First-principles data

rev-vdW-DF2 run on Ru substituting for one Si atom at a depth of 4.4 Å in Si-terminated C54 TiSi2(111), axis convention a < b < c (remark: the clean surface is partly reconstructed) finished: height h of Ru above the top atoms of the bare surface = -3.99 Å, Ru off-centering distance = 0.51 Å, distance between Ru and the closest Si atom = 2.42 Å, distance between Ru and the closest Ti atom = 2.55 Å, net Bader charge of Ru = -0.98 e, max. host atom displacement = 0.24 Å
LC-ωPBE + transition-state theory with a kT/h prefactor run on Ga dangling bond back-bonded to three N atoms near the interface of SiO2 on the polar faces of GaN, 0.7 Å into the GaN from interface 1, the Ga face, (0001), of GaN against SiO2, total charge 0, reaction: Ga• + H2 → Ga-H + H (remark: one path at one site in one model; the released atom ends up bonded, not free; more than one step, with one saddle converged; not checked against measurements) finished: common logarithm of the zero-point-corrected back-reaction rate in s⁻¹ at 125 °C = 6.0, common logarithm of the zero-point-corrected back-reaction rate in s⁻¹ at 400 °C = 9.1
rev-vdW-DF2 run on chlorine transfer from adsorbed SiCl2N(C(CH3)(NCH3))(CH3) to the Co/Si-terminated CoSi(100) surface leaving adsorbed SiClN(C(CH3)(NCH3))(CH3) (remark: not checked against measurements) finished: ΔrE for separately adsorbed species = 0.43 eV
transition-state theory on rev-vdW-DF2//r2SCAN+rVV10 run on amorphous SiO2 with 4.1×10¹⁴ OH/cm², reaction O-H* + Ru(tmm)(CO)3 → O-Ru(CO)3(tmm·H)* (Ru(tmm)(CO)3 = tricarbonyl(trimethylenemethane)ruthenium) at a full inhibitor layer of butanoic acid (bound by nPrCOOH + OH* → C4H7O2* + H2O; 3.4 per nm²), less one molecule per cell,, 1.45 nm² supercell, gas pressure 10 Pa (remark: not checked against measurements; an unconfirmed saddle; one patch of a glass that a learned potential made; the product can fall back, so it assumes a further step that takes 1 s; the slab has a lower form; with estimated vibrations) finished: log10 of the net rate per site in s⁻¹ at 150 °C, ignoring competing reactions = -8.9, log10 of the net rate per site in s⁻¹ at 250 °C, ignoring competing reactions = -10.0, log10 of the net rate per site in s⁻¹ at 350 °C, ignoring competing reactions = -10.7